[DFT-LDA] IrPtO4 in Cmmm, uniaxial strain ε = +2% along [100]: density of states within about 0.2 eV of the Fermi level = 0.730 states/eV per atom
[GGA-PBE] MgCd2O3 in P3m1, under an applied pressure of 16 GPa: volume = 13.6 Å³ per atom
[GFN1-xTB (tight binding)] NbWS4 in P-3m1 (remark: doubtful: it relaxed to a cell whose proportions differ from the given one's by over 8%): volume = 16.7 Å³ per atom
[PET-MAD-S 1.6 (machine-learned potential)] HfZr2V2N5 in R-3m, (11-20) plane strained biaxially by +3%: energy relative to the unstrained cell = 25.68 meV/atom, mean in-plane stress, positive in tension = 12.48 GPa
[PET-MAD-S 1.6 (machine-learned potential)] Ge3SSe2 in Immm: volume = 21.6 Å³ per atom
[PET-OMat-S (machine-learned potential)] Ce3GaBr3 in Pm-3m: formation energy = -1.27 eV per atom
[GGA-PBEsol] rock-salt ZnO, +1.6% biaxial strain parallel to (001), zero out-of-plane strain: mean electron effective mass = 0.17 electron masses [experiment: unstrained ZnO (P63mc): electron mass = 0.28 m_e (density-of-states)]
[PBE+U] BaYCr3O7 in Cmm2: volume = 14.7 Å³ per atom